SrYAuSe2S (space group No. 6) by GGA-PBEsol → m_h* (harmonic average over directions) 0.497 m_e